{"compound": "amorphous Si3N4 film surface with NH2 and NH site densities of 4.3 and 4.3 nm⁻², respectively", "system": "(2,4-dimethylpentadienyl)(ethylcyclopentadienyl)ruthenium adsorbed, 10 Pa gas pressure, 1.16 nm² cell", "method": "transition-state theory on HSE06-D3(BJ)//r2SCAN+rVV10", "remark": "not checked against measurements; one patch of a glass that a learned potential made; the slab has a lower form", "log10 of the equilibrium fractional coverage by the intact molecule at 250 °C, ignoring reactions": -4.6}
{"compound": "bare W(110)", "system": "Mo(CO)6 adsorbed on a full inhibitor layer of octylphosphonic acid (bound by OctPO3H2 → PC8H18O3* + ½ H2; 5.4 per nm²), 1.48 nm² cell, gas at 10 Pa", "method": "transition-state theory on optB88-vdW//r2SCAN+rVV10", "remark": "not checked against measurements; with estimated vibrations", "log10 of the equilibrium fractional coverage by the intact molecule at 250 °C, ignoring reactions": -6.5}